First-principles data

1. WVSi4C6 in P3m1, no. 156: vdW-DF2 (remark: doubtful: it includes the strain energy of another functional's geometry) heat of formation 0.01 eV/atom